Compound & System & Method & Remark & Activation barrier from the separately adsorbed reactants [eV] \\
\hline
the reaction Ta(CH3O)* + H* → Ta* + CH3OH* on N-terminated ε-TaN(10-11) & - & rev-vdW-DF2 & this method missed its lab check; only an estimate, as no saddle converged & 3.12 \\
reaction Ru(EtCp)(dmpd)* + O* → Ru(cyclo[C(CH2CH3)CCHCHCH])(dmpd)* + OH* on Ru(10-15) & dmpd: 2,4-dimethylpentadienyl & RPBE//rev-vdW-DF2 & the barrier may be far too high, as the path may not begin at the reactant's lowest pose & 2.24 \\
the reaction (Cp)* + O* → cyclo[CCHCHCHCH]* + OH* on Mo(110) & - & r²SCAN+rVV10//rev-vdW-DF2 & the same calculation in rev-vdW-DF2 missed its lab check & 1.51 \\
elementary step Rh(CH$_{2}$CHCH$_{2}$)(CO)$_{2}$* + O* → Rh(CO)$_{2}$* + CH$_{2}$CHCH$_{2}$O* on Rh(111) & - & r²SCAN+rVV10//rev-vdW-DF2 & the same calculation in rev-vdW-DF2 missed its lab check; the saddle is only one stage's, and another may be higher; DFT didn't follow the whole path; the slab's lower magnetic state isn't used & 1.74 \\
the reaction Al(C2H5)3Cl* + NiCl* → Al(C2H5)2Cl* + Ni(C2H5)Cl* on Al/Ni-terminated NiAl(110) & - & optB88-vdW//rev-vdW-DF2 & the same calculation in rev-vdW-DF2 missed its lab check; only an estimate, as no saddle converged & 0.10 \\
elementary step CH$_{3}$* + O* → CH$_{2}$* + OH* on Ni(111) & - & optB88-vdW//rev-vdW-DF2 & the same calculation in rev-vdW-DF2 missed its lab check & 1.35 \\
reaction SiCl* + H* → HCl* + Si* on Si-terminated TiSi(210) (axes b < c < a) & - & optB88-vdW//rev-vdW-DF2 & the same calculation in rev-vdW-DF2 missed its lab check; only an estimate, as no saddle converged & 1.40 \\
step TaI$_{5}$* + H* → TaI$_{4}$* + HI* on TaSi$_{2}$(10$\bar{1}$2) with Si termination & - & r²SCAN+rVV10//rev-vdW-DF2 & the same calculation in rev-vdW-DF2 missed its lab check; the barrier may be far too high, as the path may not begin at the reactant's lowest pose; only an estimate, as no saddle converged & 2.55 \\
Co(0001) surface reaction H* + ZnCl* → HCl* + Zn* & - & RPBE//rev-vdW-DF2 & probably too high; only an estimate, as no saddle converged; the top lies below the separated reactants or products & 1.56 \\
MoO$_{2}$(NH)Br$_{2}$(a) + H(a) → MoO$_{2}$(NH)Br(a) + HBr(a) step on a β-Mo$_{2}$N(001) slab with both Mo and N in the terminating layer & - & optB88-vdW//rev-vdW-DF2 & the same calculation in rev-vdW-DF2 missed its lab check; close to its periodic image, so may depend on the cell's size; only an estimate, as no saddle converged & 1.60 \\
EtCp* + O* → cyclo[C(CHCH$_{3}$)CHCHCHCH]* + OH* on Ir(111) & - & RPBE//rev-vdW-DF2 & the barrier may be too low, as DFT didn't follow the whole path & 1.02 \\
AlH(CH$_{3}$)$_{2}$Br(ads) + TiBr$_{3}$(ads) → Al(CH$_{3}$)$_{2}$Br(ads) + TiHBr$_{3}$(ads) on Al-terminated γ-TiAl(110) & - & r²SCAN+rVV10//rev-vdW-DF2 & the same calculation in rev-vdW-DF2 missed its lab check; a bond is so stretched that an adsorbate may be little more than its pieces; the energy of spin polarization is rev-vdW-DF2's; close to its periodic image, so may depend on the cell's size; the barrier may be far too high, as the path may not begin at the reactant's lowest pose; only an estimate, as no saddle converged; the slab's lower magnetic state isn't used & 0.51 \\
the reaction RuCl4* + Si* → RuCl3* + SiCl* on Ru/Si-terminated CsCl-type RuSi(110) & - & rev-vdW-DF2 & this method missed its lab check; the barrier may be too low, as DFT didn't follow the whole path & 0.48 \\
reaction MoF$_{5}$* + H* → MoF$_{4}$* + HF* on Si-terminated tetragonal MoSi$_{2}$(112) & - & RPBE//rev-vdW-DF2 & only an estimate, as no saddle converged; further bonds break past the saddle & 1.84 \\
surface step HI* + O* → OH* + I* over Al-terminated Al$_{3}$Ti(110) & - & r²SCAN+rVV10//rev-vdW-DF2 & the same calculation in rev-vdW-DF2 missed its lab check; the top lies below the separated reactants or products & -0.04 \\
the reaction N(CH3)3* + O* → CH3N(CH2)CH3* + OH* on W(110) & - & rev-vdW-DF2 & this method missed its lab check & 1.40 \\